With r2SCAN with half a core hole, we obtain for an O atom (neighbours Zn at 1.95 Å (which has 4 O), In at 2.05 Å (5 O), In at 2.11 Å (6 O)) in amorphous oxide of In and Zn in the atomic ratio 1:1 (sample 1, generated by quenching, no defect introduced, smeared by 1 eV, energy axis anchored to the peak position measured for ZnO) (remark: not checked against measurements; a learned potential made the glass) an absolute height of the 1st of 4 peaks in the oxygen K-edge absorption spectrum of 0.94 Mb, a σ_peak (O K-edge, 2nd of 4 peaks) of 0.94 Mb, an oxygen K-edge X-ray absorption cross section at peak 3 of 4 of 0.51 Mb and an O K-edge absorption cross section at the 4th of 4 peaks of 0.56 Mb.

With r2SCAN with a full core hole, we obtain for an O atom (neighbours Ga at 1.88 Å (which has 4 O), Ga at 1.95 Å (4 O), Ga at 2.02 Å (4 O); 1.68 Å from the defect) at an O vacancy (charge +2; the missing O was bonded to 1 In and 2 Ga; nearest metals Ga at 1.9 Å, Ga at 2.0 Å, In at 2.4 Å, Ga at 3.3 Å and Ga at 3.5 Å) in low-density a-InGaZnO₄ model with ρ = 4.75 g·cm⁻³ (broadening of 1 eV, energy axis shifted so the ZnO peak matches experiment) (remark: not checked against measurements; a learned potential made the glass) an absolute height of the 1st of 2 peaks in the oxygen K-edge absorption spectrum of 1.32 Mb and a σ_peak (O K-edge, 2nd of 2 peaks) of 0.57 Mb.

With LAK with a full core hole on r2SCAN geometries, we obtain for an O atom (neighbours Ga at 1.82 Å (which has 4 O), Ga at 1.86 Å (5 O), In at 2.25 Å (6 O)) in amorphous InGaZnO_x (In/Ga/Zn molar ratio 1/3/2) (sample 1, generated by quenching, no defect introduced, smeared by 1 eV, energy axis anchored to the peak position measured for ZnO) (remark: not checked against measurements; a learned potential made the glass) an absolute height of the 1st of 5 peaks in the oxygen K-edge absorption spectrum of 0.98 Mb, a σ_peak (O K-edge, 2nd of 5 peaks) of 1.03 Mb, an oxygen K-edge X-ray absorption cross section at peak 3 of 5 of 0.82 Mb, an O K-edge absorption cross section at the 4th of 5 peaks of 0.56 Mb and an O K-edge absorption cross section at the 5th of 5 peaks of 0.35 Mb.

Calculations on an O atom (neighbours Ga at 1.87 Å (which has 4 O), In at 2.15 Å (6 O), In at 2.19 Å (6 O); 3.26 Å from the defect) at an O vacancy (charge +2; the missing O was bonded to 1 In and 2 Ga; nearest metals Ga at 1.8 Å, In at 2.3 Å, Ga at 2.7 Å, Ga at 2.8 Å and In at 3.2 Å) in amorphous oxide of In and Ga in the atomic ratio 1:1 (broadening of 1 eV, energy axis shifted so the ZnO peak matches experiment) with r2SCAN with half a core hole (remark: not checked against measurements; a learned potential made the glass; includes a lasting rearrangement of the glass) yield an absolute height of the 1st of 3 peaks in the oxygen K-edge absorption spectrum of 0.94 Mb, a σ_peak (O K-edge, 2nd of 3 peaks) of 1.04 Mb and an oxygen K-edge X-ray absorption cross section at peak 3 of 3 of 0.49 Mb.

With r2SCAN with half a core hole, we obtain for the mean spectrum of 32 random O atoms in amorphous In-Ga-Zn oxide (In:Ga:Zn = 5:1:6) (defect-free, 1 eV broadening, energy scale calibrated to ZnO's measured peak) (remark: not checked against measurements; a learned potential made the glass) a σ_abs at the only O K-edge peak of 0.94 Mb.

Calculations on an O atom (neighbours In at 2.10 Å (which has 6 O), In at 2.12 Å (6 O), In at 2.13 Å (6 O)) in amorphous InGaZnO_x (In/Ga/Zn molar ratio 4/2/3) (sample 1, generated by quenching, no defect introduced, smeared by 1 eV, energy axis anchored to the peak position measured for ZnO) with r2SCAN with half a core hole (remark: not checked against measurements; a learned potential made the glass) yield an absolute height of the 1st of 3 peaks in the oxygen K-edge absorption spectrum of 1.14 Mb, a σ_peak (O K-edge, 2nd of 3 peaks) of 1.13 Mb and an oxygen K-edge X-ray absorption cross section at peak 3 of 3 of 0.40 Mb.

With r2SCAN with half a core hole, we obtain for an O atom (of a hydroxyl; neighbours Ga at 1.88 Å (which has 4 O), Ga at 2.08 Å (5 O); H at 0.977 Å; 0.98 Å from the defect) at interstitial H (charge +1; as a hydroxyl; nearest metals Ga at 2.4 Å, Ga at 2.5 Å, Ga at 2.5 Å, Ga at 2.7 Å and Ga at 2.8 Å) in am-Ga₂O₃ (broadening of 1 eV, energy axis shifted so the ZnO peak matches experiment) (remark: not checked against measurements; a learned potential made the glass) a σ_abs at the only O K-edge peak of 1.52 Mb.

Calculations on the mean spectrum of 8 random O atoms in amorphous InGaZnO_x (In/Ga/Zn molar ratio 1/3/6) (sample 3, generated by quenching, no defect introduced, smeared by 1 eV, energy axis anchored to the peak position measured for ZnO) with r2SCAN with a full core hole (remark: not checked against measurements; a learned potential made the glass) yield an absolute height of the 1st of 2 peaks in the oxygen K-edge absorption spectrum of 1.13 Mb and a σ_peak (O K-edge, 2nd of 2 peaks) of 0.86 Mb.

Calculations on an O atom (neighbours Zn at 1.98 Å (which has 5 O), In at 2.19 Å (5 O), In at 2.24 Å (6 O), In at 2.37 Å (6 O); 2.38 Å from the defect) at an O vacancy (charge +2; the missing O was bonded to 2 In and 1 Zn; nearest metals In at 2.1 Å, Zn at 2.2 Å, In at 2.6 Å, In at 3.3 Å and In at 3.4 Å) in amorphous In-Ga-Zn oxide (In:Ga:Zn = 10:1:1) (1 eV broadening, energy scale calibrated to ZnO's measured peak) with LAK with a full core hole on r2SCAN geometries (remark: not checked against measurements; a learned potential made the glass) yield an absolute height of the 1st of 2 peaks in the oxygen K-edge absorption spectrum of 0.97 Mb and a σ_peak (O K-edge, 2nd of 2 peaks) of 0.81 Mb.

Calculations on an O atom (of a hydroxyl; neighbours In at 2.21 Å (which has 6 O), In at 2.25 Å (5 O), In at 2.37 Å (6 O); H at 1.000 Å; 1.0 Å from the defect) at interstitial H (charge +1; as a hydroxyl; nearest metals Zn at 2.3 Å, In at 2.6 Å, In at 2.7 Å, In at 2.8 Å and In at 2.9 Å) in amorphous InGaZnO_x (In/Ga/Zn molar ratio 5/1/3) (broadening of 1 eV, energy axis shifted so the ZnO peak matches experiment) with r2SCAN with a full core hole (remark: not checked against measurements; a learned potential made the glass) yield an absolute height of the 1st of 3 peaks in the oxygen K-edge absorption spectrum of 0.80 Mb, a σ_peak (O K-edge, 2nd of 3 peaks) of 0.76 Mb and an oxygen K-edge X-ray absorption cross section at peak 3 of 3 of 1.08 Mb.

With r2SCAN with a full core hole, we obtain for an O atom (neighbours Zn at 1.94 Å (which has 5 O), In at 2.10 Å (6 O), In at 2.19 Å (6 O), In at 2.27 Å (6 O)) in amorphous In-Ga-Zn oxide (In:Ga:Zn = 4:1:1) (defect-free, quenched sample 4, 1 eV broadening, energy scale calibrated to ZnO's measured peak) (remark: not checked against measurements; a learned potential made the glass) an absolute height of the 1st of 2 peaks in the oxygen K-edge absorption spectrum of 0.85 Mb and a σ_peak (O K-edge, 2nd of 2 peaks) of 0.98 Mb.

Calculations on an O atom (of a hydroxyl; neighbours Ga at 2.12 Å (which has 6 O), In at 2.18 Å (6 O), In at 2.33 Å (6 O); H at 0.978 Å; 0.98 Å from the defect) at interstitial H (charge +1; as a hydroxyl; nearest metals In at 2.6 Å, In at 2.8 Å, Ga at 2.8 Å, In at 2.9 Å and Ga at 3.1 Å) in amorphous In-Ga-Zn oxide (In:Ga:Zn = 2:1:1) (1 eV broadening, energy scale calibrated to ZnO's measured peak) with LAK with a full core hole on r2SCAN geometries (remark: not checked against measurements; a learned potential made the glass) yield a σ_abs at the only O K-edge peak of 1.50 Mb.

Calculations on an O atom (neighbours Ga at 1.86 Å (which has 5 O), Ga at 1.91 Å (5 O), In at 2.15 Å (5 O)) in amorphous In-Ga-Zn oxide (In:Ga:Zn = 2:1:2) (defect-free, quenched sample 1, 1 eV broadening, energy scale calibrated to ZnO's measured peak) with LAK with a full core hole on r2SCAN geometries (remark: not checked against measurements; a learned potential made the glass) yield an absolute height of the 1st of 3 peaks in the oxygen K-edge absorption spectrum of 1.07 Mb, a σ_peak (O K-edge, 2nd of 3 peaks) of 0.82 Mb and an oxygen K-edge X-ray absorption cross section at peak 3 of 3 of 0.73 Mb.

With r2SCAN with half a core hole, we obtain for an O atom (neighbours In at 2.14 Å (which has 5 O), In at 2.14 Å (5 O), In at 2.15 Å (5 O), In at 2.23 Å (5 O)) in amorphous In2O3 (defect-free, quenched sample 4, 1 eV broadening, energy scale calibrated to ZnO's measured peak) (remark: not checked against measurements; a learned potential made the glass) an absolute height of the 1st of 2 peaks in the oxygen K-edge absorption spectrum of 1.10 Mb and a σ_peak (O K-edge, 2nd of 2 peaks) of 1.13 Mb.

Calculations on an O atom (neighbours Zn at 1.89 Å (which has 4 O), Zn at 1.94 Å (4 O), Zn at 1.98 Å (4 O), Zn at 2.08 Å (4 O)) in amorphous In-Zn oxide (In:Zn = 1:3) (defect-free, quenched sample 2, 1 eV broadening, energy scale calibrated to ZnO's measured peak) with r2SCAN with half a core hole (remark: not checked against measurements; a learned potential made the glass) yield an absolute height of the 1st of 3 peaks in the oxygen K-edge absorption spectrum of 1.12 Mb, a σ_peak (O K-edge, 2nd of 3 peaks) of 1.25 Mb and an oxygen K-edge X-ray absorption cross section at peak 3 of 3 of 0.58 Mb.

With r2SCAN with half a core hole, we obtain for an O atom (neighbours Ga at 1.84 Å (which has 5 O), Zn at 1.96 Å (4 O), In at 2.09 Å (6 O)) in amorphous InGaZnO_x (In/Ga/Zn molar ratio 1/1/2) (sample 1, generated by quenching, no defect introduced, smeared by 1 eV, energy axis anchored to the peak position measured for ZnO) (remark: not checked against measurements; a learned potential made the glass) an absolute height of the 1st of 2 peaks in the oxygen K-edge absorption spectrum of 1.18 Mb and a σ_peak (O K-edge, 2nd of 2 peaks) of 1.13 Mb.

With r2SCAN with half a core hole, we obtain for an O atom (neighbours Ga at 1.85 Å (which has 4 O), Zn at 1.94 Å (4 O), In at 2.06 Å (5 O)) in amorphous InGaZnO_x (In/Ga/Zn molar ratio 3/1/2) (sample 3, generated by quenching, no defect introduced, smeared by 1 eV, energy axis anchored to the peak position measured for ZnO) (remark: not checked against measurements; a learned potential made the glass) an absolute height of the 1st of 4 peaks in the oxygen K-edge absorption spectrum of 0.89 Mb, a σ_peak (O K-edge, 2nd of 4 peaks) of 1.27 Mb, an oxygen K-edge X-ray absorption cross section at peak 3 of 4 of 0.50 Mb and an O K-edge absorption cross section at the 4th of 4 peaks of 0.49 Mb.

With LAK with a full core hole on r2SCAN geometries, we obtain for an O atom (neighbours Ga at 1.81 Å (which has 4 O), In at 2.07 Å (5 O), In at 2.14 Å (6 O)) in amorphous InGaZnO_x (In/Ga/Zn molar ratio 3/1/1) (sample 2, generated by quenching, no defect introduced, smeared by 1 eV, energy axis anchored to the peak position measured for ZnO) (remark: not checked against measurements; a learned potential made the glass) an absolute height of the 1st of 2 peaks in the oxygen K-edge absorption spectrum of 1.06 Mb and a σ_peak (O K-edge, 2nd of 2 peaks) of 0.78 Mb.

Calculations on the mean spectrum of 8 random O atoms in amorphous In-Ga-Zn oxide (In:Ga:Zn = 1:1:4) (defect-free, quenched sample 3, 1 eV broadening, energy scale calibrated to ZnO's measured peak) with r2SCAN with a full core hole (remark: not checked against measurements; a learned potential made the glass) yield a σ_abs at the only O K-edge peak of 1.04 Mb.

Calculations on an O atom (neighbours In at 2.02 Å (which has 5 O), In at 2.06 Å (5 O), In at 2.32 Å (6 O)) in amorphous InGaZnO_x (In/Ga/Zn molar ratio 2/2/1) (sample 3, generated by quenching, no defect introduced, smeared by 1 eV, energy axis anchored to the peak position measured for ZnO) with r2SCAN with half a core hole (remark: not checked against measurements; a learned potential made the glass) yield an absolute height of the 1st of 2 peaks in the oxygen K-edge absorption spectrum of 1.01 Mb and a σ_peak (O K-edge, 2nd of 2 peaks) of 0.72 Mb.

With LAK with a full core hole on r2SCAN geometries, we obtain for an O atom (neighbours Zn at 1.96 Å (which has 4 O), In at 2.10 Å (5 O), Ga at 2.14 Å (5 O), In at 2.16 Å (6 O)) in amorphous InGaZnO_x (In/Ga/Zn molar ratio 1/2/1) (sample 2, generated by quenching, no defect introduced, smeared by 1 eV, energy axis anchored to the peak position measured for ZnO) (remark: not checked against measurements; a learned potential made the glass) an absolute height of the 1st of 2 peaks in the oxygen K-edge absorption spectrum of 0.99 Mb and a σ_peak (O K-edge, 2nd of 2 peaks) of 0.82 Mb.